Simulation summary

compound  case  method  nearest-neighbor Mn-Se distance (charge state +2) [Å]  nearest-neighbor Mn-Se distance (charge state 0) [Å]  nearest-neighbor Mn-Se distance (charge state -3) [Å]
α-arsenic(III) selenide  interstitial manganese atom (Mn(i))  DD-RSH-CAM  2.68  2.66  2.55